First-principles data

crystal & case & functional & remark & result \\
\hline
InGaZnO$_4$ (amorphous, quench rate = 3 K/ps) & O atom (bonded to 3 In and 1 Zn; 2.87 Å from the defect) at interstitial H (charge +1; as a hydroxyl; nearest metals Zn at 2.4 Å, Zn at 2.4 Å, In at 2.5 Å, Ga at 2.6 Å and Ga at 2.9 Å) & LAK on r2SCAN geometries & such values missed their lab check; a learned potential made the glass; includes a lasting rearrangement of the glass & quadrupole coupling C_Q of ¹⁷O 0.77 MHz \\
amorphous indium-zinc oxide (1:3 In:Zn) & O atom (bonded to 2 In and 2 Zn at 1.94 to 2.31 Å), defect-free, melt-quenched sample 3 & HSE06 on r2SCAN geometries & such values missed their lab check; a learned potential made the glass & quadrupole coupling C_Q of ¹⁷O 3.73 MHz \\
a-In–Ga–Zn–O with cation ratio In:Ga:Zn = 1:1:2 & O atom (bonded to 1 In, 1 Ga and 2 Zn; 3.02 Å from the defect) at interstitial H (charge -1; as a hydroxyl; nearest metals In at 2.5 Å, In at 2.6 Å, In at 2.8 Å, Zn at 2.8 Å and Ga at 3.0 Å) & r2SCAN & such values missed their lab check; a learned potential made the glass; metals trap two of the electrons, and in HSE06 such forms are almost never as stable as charge +1; includes a lasting rearrangement of the glass & quadrupole coupling C_Q of ¹⁷O -1.18 MHz; field-gradient asymmetry η 0.47 \\
a-In–Ga–Zn–O with cation ratio In:Ga:Zn = 4:1:1 & O atom (bonded to 3 In and 1 Ga; 3.72 Å from the defect) at an O vacancy (charge 0; the missing O was bonded to 3 In and 1 Zn; nearest metals In at 1.7 Å, In at 2.1 Å, Zn at 2.3 Å, In at 2.4 Å and Zn at 3.3 Å) & HSE06 on r2SCAN geometries & such values missed their lab check; a learned potential made the glass; it may ionize in a larger cell & quadrupole coupling C_Q of ¹⁷O 2.17 MHz \\
a-In–Ga–Zn–O with cation ratio In:Ga:Zn = 1:2:1 & O atom (bonded to 2 Ga and 1 Zn; 3.71 Å from the defect) at interstitial H (charge +1; as a hydroxyl; nearest metals Ga at 2.3 Å, Zn at 2.4 Å, Ga at 2.5 Å, Zn at 2.7 Å and Ga at 2.9 Å) & r2SCAN & such values missed their lab check; a learned potential made the glass & quadrupole coupling C_Q of ¹⁷O 5.28 MHz; field-gradient asymmetry η 0.76 \\
amorphous In-Ga-Zn oxide (In:Ga:Zn = 2:1:1) & O atom (bonded to 3 In; 3.68 Å from the defect) at an O vacancy (charge +2; the missing O was bonded to 2 In and 1 Zn; nearest metals In at 2.2 Å, Zn at 2.4 Å, In at 2.4 Å, In at 3.1 Å and Zn at 3.2 Å) & HSE06 on r2SCAN geometries & such values missed their lab check; a learned potential made the glass & quadrupole coupling C_Q of ¹⁷O 5.93 MHz \\
a-In–Ga–Zn–O with cation ratio In:Ga:Zn = 10:1:1 & O atom (neighbours Ga at 1.81 Å (which has 4 O), In at 2.18 Å (7 O), In at 2.21 Å (6 O), In at 2.63 Å (5 O); 2.59 Å from the defect) at interstitial H (charge -1; as H on metal; nearest metals In at 1.9 Å, In at 2.0 Å, Ga at 2.8 Å, Ga at 3.0 Å and In at 3.1 Å) & LAK on r2SCAN geometries & such values missed their lab check; a learned potential made the glass; usually not the lowest form at this charge & quadrupole coupling C_Q of ¹⁷O 3.30 MHz; field-gradient asymmetry η 0.45 \\
amorphous gallium-zinc oxide (2:1 Ga:Zn) & O atom (bonded to 2 Ga and 1 Zn; 2.34 Å from the defect) at an O vacancy holding one H (charge -1; as H on metal; the missing O was bonded to 3 Ga; nearest metals Ga at 1.9 Å, Ga at 1.9 Å, Ga at 2.3 Å, Zn at 3.2 Å and Ga at 3.3 Å) & LAK on r2SCAN geometries & such values missed their lab check; a learned potential made the glass; metals trap two of the electrons, and in HSE06 such forms are almost never as stable as charge +1; the sign means little, as η is near 1 & quadrupole coupling C_Q of ¹⁷O 3.76 MHz \\
amorphous In2O3 & O atom (bonded to 3 In; 3.86 Å from the defect) at interstitial H (charge +1; as a hydroxyl; nearest metals In at 2.7 Å, In at 2.7 Å, In at 2.8 Å, In at 3.1 Å and In at 3.3 Å) & HSE06 on r2SCAN geometries & such values missed their lab check; a learned potential made the glass; includes a lasting rearrangement of the glass & quadrupole coupling C_Q of ¹⁷O 4.94 MHz \\
amorphous gallium-zinc oxide (1:5 Ga:Zn) & O atom (bonded to 1 Ga and 3 Zn; 3.84 Å from the defect) at interstitial H (charge -1; as a hydroxyl; nearest metals Zn at 2.4 Å, Zn at 2.4 Å, Zn at 2.4 Å, Ga at 2.9 Å and Zn at 2.9 Å) & LAK on r2SCAN geometries & such values missed their lab check; a learned potential made the glass; metals trap two of the electrons, and in HSE06 such forms are almost never as stable as charge +1; the sign means little, as η is near 1 & quadrupole coupling C_Q of ¹⁷O -1.66 MHz \\
a-In–Ga–Zn–O with cation ratio In:Ga:Zn = 1:1:4 & O atom (bonded to 1 Ga and 3 Zn at 1.91 to 2.00 Å), defect-free, melt-quenched sample 1 & r2SCAN & such values missed their lab check; a learned potential made the glass & quadrupole coupling C_Q of ¹⁷O 2.05 MHz; field-gradient asymmetry η 0.31 \\
a-In–Ga–Zn–O with cation ratio In:Ga:Zn = 5:1:3 & O atom (bonded to 3 In; 2.99 Å from the defect) at interstitial H (charge +1; as a hydroxyl; nearest metals In at 2.5 Å, In at 2.7 Å, Zn at 2.8 Å, In at 2.9 Å and In at 3.0 Å) & r2SCAN & such values missed their lab check; a learned potential made the glass; the sign means little, as η is near 1 & quadrupole coupling C_Q of ¹⁷O -3.06 MHz; field-gradient asymmetry η 0.92 \\
amorphous indium-zinc oxide (1:1 In:Zn) & O atom (bonded to 3 In and 1 Zn; 3.07 Å from the defect) at an O vacancy holding one H (charge +1; as H on metal; the missing O was bonded to 2 In and 1 Zn; nearest metals Zn at 1.9 Å, In at 1.9 Å, In at 2.1 Å, Zn at 3.4 Å and Zn at 3.5 Å) & r2SCAN & such values missed their lab check; a learned potential made the glass; the sign means little, as η is near 1 & quadrupole coupling C_Q of ¹⁷O 1.67 MHz; field-gradient asymmetry η 0.97 \\
a-In–Ga–Zn–O with cation ratio In:Ga:Zn = 3:1:1 & O atom (bonded to 3 In and 1 Zn; 2.90 Å from the defect) at an O vacancy holding one H (charge -1; as H on metal; the missing O was bonded to 2 In and 2 Zn; nearest metals Ga at 1.6 Å, In at 1.6 Å, Zn at 2.1 Å, Ga at 3.2 Å and Zn at 3.4 Å) & r2SCAN & such values missed their lab check; a learned potential made the glass; it may ionize in a larger cell; metals trap two of the electrons, and in HSE06 such forms are almost never as stable as charge +1 & quadrupole coupling C_Q of ¹⁷O -2.36 MHz; field-gradient asymmetry η 0.70 \\
a-In–Ga–Zn–O with cation ratio In:Ga:Zn = 3:2:1 & O atom (bonded to 1 In and 2 Ga; 3.06 Å from the defect) at an O vacancy holding two H (charge +2; as one H on metal and a hydroxyl; the missing O was bonded to 2 In, 1 Ga and 1 Zn; nearest metals Ga at 1.9 Å, Zn at 2.4 Å, In at 2.7 Å, In at 3.0 Å and In at 3.7 Å) & HSE06 on r2SCAN geometries & such values missed their lab check; a learned potential made the glass; the sign means little, as η is near 1 & quadrupole coupling C_Q of ¹⁷O 5.00 MHz \\
a-In–Ga–Zn–O with cation ratio In:Ga:Zn = 5:1:6 & O atom (bonded to 1 In, 1 Ga and 1 Zn at 1.81 to 2.19 Å), defect-free, melt-quenched sample 1 & r2SCAN with semicore states & such values missed their lab check; a learned potential made the glass & quadrupole coupling C_Q of ¹⁷O 4.96 MHz \\
amorphous In-Ga-Zn oxide (In:Ga:Zn = 1:3:2) & O atom (bonded to 1 Ga and 3 Zn at 1.87 to 2.15 Å), defect-free, quenched sample 1 & LAK on r2SCAN geometries & such values missed their lab check; a learned potential made the glass & quadrupole coupling C_Q of ¹⁷O -3.01 MHz \\
amorphous Ga2O3 & O atom (bonded to 3 Ga; 2.98 Å from the defect) at an O vacancy (charge 0; the missing O was bonded to 3 Ga; nearest metals Ga at 1.3 Å, Ga at 1.8 Å, Ga at 1.9 Å, Ga at 3.2 Å and Ga at 3.4 Å) & HSE06 on r2SCAN geometries & such values missed their lab check; a learned potential made the glass; includes a lasting rearrangement of the glass & quadrupole coupling C_Q of ¹⁷O 6.35 MHz \\
a-In–Ga–Zn–O with cation ratio In:Ga:Zn = 2:2:1 & O atom (bonded to 1 In, 2 Ga and 1 Zn; 3.74 Å from the defect) at interstitial H (charge -1; as a hydroxyl; nearest metals Zn at 2.3 Å, Zn at 2.4 Å, Ga at 2.7 Å, Zn at 2.7 Å and Ga at 2.7 Å) & HSE06 on r2SCAN geometries & such values missed their lab check; a learned potential made the glass; the structure isn't a minimum in HSE06; metals trap two of the electrons, and in HSE06 such forms are almost never as stable as charge +1 & quadrupole coupling C_Q of ¹⁷O -3.56 MHz \\
amorphous indium-zinc oxide (2:1 In:Zn) & O atom (bonded to 3 In; 1.85 Å from the defect) at interstitial H (charge +1; as a hydroxyl; nearest metals In at 2.6 Å, Zn at 2.6 Å, In at 2.7 Å, In at 3.1 Å and In at 3.2 Å) & LAK on r2SCAN geometries & such values missed their lab check; a learned potential made the glass; includes a lasting rearrangement of the glass & quadrupole coupling C_Q of ¹⁷O 3.80 MHz \\
amorphous In-Ga-Zn oxide (In:Ga:Zn = 4:2:3) & O atom (bonded to 4 In at 2.08 to 2.19 Å), defect-free, quenched sample 2 & r2SCAN & such values missed their lab check; a learned potential made the glass & quadrupole coupling C_Q of ¹⁷O 1.14 MHz; field-gradient asymmetry η 0.30 \\
amorphous In-Ga-Zn oxide (In:Ga:Zn = 3:1:2) & O atom (bonded to 1 In, 1 Ga and 2 Zn; 3.65 Å from the defect) at interstitial H (charge +1; as a hydroxyl; nearest metals In at 2.6 Å, In at 2.7 Å, In at 2.7 Å, Zn at 2.9 Å and Ga at 3.0 Å) & LAK on r2SCAN geometries & such values missed their lab check; a learned potential made the glass; the structure isn't a minimum in HSE06 & quadrupole coupling C_Q of ¹⁷O 3.38 MHz \\
amorphous indium-gallium oxide (1:1 In:Ga) & O atom (bonded to 2 In and 1 Ga at 1.85 to 2.25 Å), defect-free, melt-quenched sample 1 & r2SCAN with semicore states & such values missed their lab check; a learned potential made the glass & quadrupole coupling C_Q of ¹⁷O -5.16 MHz \\
amorphous In-Ga oxide (In:Ga = 3:1) & O atom (bonded to 3 In; to 4 In without the defect; 1.80 Å from the defect) at interstitial H (charge +1; as a hydroxyl; nearest metals In at 2.7 Å, In at 2.8 Å, In at 2.8 Å, In at 3.0 Å and In at 3.0 Å) & LAK on r2SCAN geometries & such values missed their lab check; a learned potential made the glass; includes a lasting rearrangement of the glass & quadrupole coupling C_Q of ¹⁷O 4.41 MHz \\